DFT results

TASK predicts that V_O + H near the interface of a-HfO₂ on a-InGaZn₄O₇ (0.1 Å from interface 2 on the amorphous InGaZn₄O₇ side) (remark: one site in one model; the glass itself may hold the carrier; the passivant doesn't stay bonded at the defect; includes a wider rearrangement of the stack; its depth differs with its charge; the same calculation in HSE06 missed its lab check) has a Fermi level above the amorphous InGaZn₄O₇ VBM at which charge states +3 and +1 have equal formation energy of 2.16 eV.

r2SCAN+rVV10 gives the reaction MoOCl4 → MoOCl3* + Cl* on clean NiSi(010) facet (space group No. 62 in the Pnma setting, shortest lattice vector b) (slab cell with a surface area of 1.13 nm²) (remark: a structure isn't fully relaxed; the slab has a lower form) a dTS(Mo–Cl) of the bond cleaved in the reaction of 3.24 Å, a lower bound on the imaginary frequency of the transition state of 46 cm^-1 and a ΔZPE‡ relative to the separated reactants of 0.03 eV.

transition-state theory on rev-vdW-DF2//r2SCAN+rVV10 gives bis(ethylcyclopentadienyl)ruthenium adsorbed on a full inhibitor layer of butylphosphonic acid (bound by BuPO3H2 + OH* → PC4H10O3* + H2O; 4.5 per nm²) on hydroxylated m-ZrO₂(1̄11) with 4.5 bridging OH/nm² (slab cell with a surface area of 1.33 nm²) (remark: not checked against measurements; the reference layer relaxed to a lower form; with estimated vibrations) an Arrhenius activation energy of molecular desorption at 250 °C of 0.59 eV, a log10 of the molecular desorption rate constant in s⁻¹ at 150 °C of 11.1 and a log10 of the molecular desorption rate constant in s⁻¹ at 250 °C of 12.5.

r2SCAN + T-matrix and Boltzmann transport predicts that P replacing Ga in corundum-type Ga₂O₃ (defect charge q = 0, n_def = 1 × 10^20 cm^-3, orientation-averaged) (remark: this method missed its lab check) has a κ_lat at 300 K with the defects modeled as pure mass disorder of 16.0 W/m-K and a lattice thermal conductivity at 300 K with defect scattering from force-constant changes only of 14.1 W/m-K.